According to HSE06+D3(BJ), triclinic C<sub>12</sub>H<sub>16</sub>NiO<sub>2</sub>S<sub>8</sub> (P-1) (under 2 GPa) has an effective mass of electrons of 1.69 m₀. At the HSE06 level, rhombohedral BiLiSi<sub>2</sub>O<sub>6</sub> (R3) shows a crystal density of 6.747 g/cm^3, a ⟨d<sub>NN</sub>⟩ of 1.873 angstrom, a lattice parameter a of 5.031 angstrom, a c lattice constant of 12.40 angstrom and a mean distance d<sub>avg</sub> of the 6 nearest atoms from the Bi site of 2.376 angstrom. At the PBEsol level, orthorhombic indium monoxide (Immm) shows a bulk elastic modulus of 92 GPa. According to PBEsol, hexagonal AlZnTi (P6<sub>3</sub>/mmc) (+2% uniaxial strain parallel to [1-100]) (remark: doubtful) has an electronic density of states near the Fermi level (within about 0.2 eV) of 0.509 states/eV per atom. According to MACE-MPA-0 (machine-learned potential), rock-salt TaC (Fm-3m) (-0.8% biaxial strain in the (001) plane) has a strain-induced change in total energy of 3.821 meV atom⁻¹ and an average in-plane normal stress (+ tensile, − compressive) of -6.981 GPa. According to PBEsol, monoclinic Fe<sub>3</sub>MoB<sub>4</sub> (Cm) has a ΔE<sub>f</sub> of -0.38 eV per atom. At the r2SCAN level, tetragonal Ga<sub>3</sub>SbAs<sub>2</sub> (I-4m2) shows a V/N of 24.7 Å³ per atom. At the LDA level, rhombohedral ZnRbSeH (R-3m) shows a ΔE<sub>f</sub> of -0.69 eV per atom. According to PBEsol, tetragonal Al<sub>4</sub>Cu<sub>4</sub>Pd<sub>4</sub>Ti<sub>2</sub>ZrHf (I-42m) has a V/N of 14.7 Å³ per atom. According to EAM (force field), tetragonal Ag<sub>3</sub>Au<sub>4</sub>Pd (I4/mmm) (biaxially strained by +2.4% in the (001) plane) has a strain-induced change in total energy of 5.518 meV atom⁻¹ and an average in-plane normal stress (+ tensile, − compressive) of 2.050 GPa. According to PBEsol, Sc3SnO2 (P63/mmc) has an elastic stiffness coefficient c<sub>33</sub> of 222.2 GPa, an elastic stiffness coefficient c<sub>44</sub> of 87.78 GPa, a Poisson's ratio from the Hill-averaged bulk and shear moduli of 0.245, a longitudinal wave velocity of the polycrystalline aggregate of 6.597 km s⁻¹, a transverse sound velocity v<sub>t</sub> of the polycrystalline aggregate of 3.834 km s⁻¹ and a Debye temperature from elastic constants of 521.3 K. According to r2SCAN, monoclinic Pb<sub>4</sub>Ca<sub>2</sub>Se<sub>3</sub>S<sub>3</sub> (P2/m) (remark: doubtful) has an effective mass of electrons of 0.24 m₀.